First-principles data

diamond cubic Si, substitutional Cl (Cl(Si)), charge 0, spin 1/2, about C1 symmetry, nucleus: Si with 3 Si at 2.31 Å, 4.35 Å from the atom with the most spin; PBEsol on HSE06 geometries (remark: may be spin-contaminated; rough, as it's sensitive to the k-mesh; the isotropic part lacks core polarization); ²⁹Si Fermi contact term: -2.43 MHz; ²⁹Si anisotropic HFCC A_aniso (A∥ = A_iso + 2A_aniso): 2.52 MHz
beta-Si3N4 [P63/m], Os on Si's site, charge +2, spin 1, about Cs symmetry, nucleus: Si with 4 N at 1.70 to 1.78 Å, 2.96 Å from the atom with the most spin; r2SCAN on HSE06 geometries (remark: the ground state is unsure; the isotropic part lacks core polarization); ²⁹Si Fermi contact term: -15.3 MHz; ²⁹Si anisotropic HFCC A_aniso (A∥ = A_iso + 2A_aniso): -1.44 MHz
4H-CSi [P63mc], Tc incorporated on the Si sublattice (Tc(Si)), 4H polytype, charge +1, spin 1, on the quasi-cubic site of Si, about C3v symmetry, nucleus: Si with 4 C at 1.88 to 1.90 Å, 3.15 Å from the atom with the most spin, mean of 9 alike; r2SCAN on HSE06 geometries (remark: the isotropic part lacks core polarization); ²⁹Si Fermi contact term: -21.6 MHz; ²⁹Si anisotropic HFCC A_aniso (A∥ = A_iso + 2A_aniso): -2.05 MHz
N2OSi2 [Cmc21], Ni incorporated on the Si sublattice (Ni(Si)), charge +1, spin 5/2, about C1 symmetry, nucleus: Si with 1 O at 1.61 Å and 3 N at 1.70 to 1.75 Å, 3.06 Å from the atom with the most spin; DD-PBE0 on HSE06 geometries (remark: the isotropic part lacks core polarization); ²⁹Si Fermi contact term: 4.60 MHz; ²⁹Si anisotropic HFCC A_aniso (A∥ = A_iso + 2A_aniso): -0.25 MHz
hafnon (HfO4Si), Si–N defect pair (Si(Hf)–N(O)), charge 0, spin 1/2, about Cs symmetry, nucleus: Si with 5 O at 1.80 to 2.00 Å, 1 N at 1.93 Å and 1 Si at 2.61 Å, part of the defect, 1.93 Å from the atom with the most spin; DD-PBE0 on HSE06 geometries (remark: the isotropic part lacks core polarization); ²⁹Si Fermi contact term: 44.4 MHz; ²⁹Si anisotropic HFCC A_aniso (A∥ = A_iso + 2A_aniso): 1.13 MHz
zinc-blende SiGe [F-43m], P on Ge's site next to interstitial O, an ordered alloy, charge 0, spin 1/2, about Cs symmetry, nucleus: Si with 1 P at 2.31 Å and 3 Ge at 2.39 to 2.41 Å, 2.31 Å from the atom with the most spin; HSE06 (remark: this charge is never the stable one; probably depends on the cell's size; sensitive to the k-mesh; the isotropic part lacks core polarization); ²⁹Si Fermi contact term: -30.7 MHz; ²⁹Si anisotropic HFCC A_aniso (A∥ = A_iso + 2A_aniso): -3.42 MHz
HfO2 (hafnium oxide) [Pca21], Zr–Si defect pair (Zr(Hf)–Si(Hf)), charge +1, spin 1/2, about C1 symmetry, nucleus: Si with 6 O at 1.78 to 1.87 Å, part of the defect, 1.78 Å from the atom with the most spin; HSE06 (remark: the electron may be partly the host's own; the isotropic part lacks core polarization); ²⁹Si Fermi contact term: 32.2 MHz; ²⁹Si anisotropic HFCC A_aniso (A∥ = A_iso + 2A_aniso): -0.57 MHz
α-quartz O2Si [P3221], Na–Mg defect pair (Na(i)–Mg(Si)), charge 0, spin 1/2, about C1 symmetry, nucleus: Si with 4 O at 1.60 to 1.62 Å, 3.47 Å from the atom with the most spin; DD-PBE0 on HSE06 geometries (remark: the isotropic part lacks core polarization); ²⁹Si Fermi contact term: 17.5 MHz; ²⁹Si anisotropic HFCC A_aniso (A∥ = A_iso + 2A_aniso): -0.99 MHz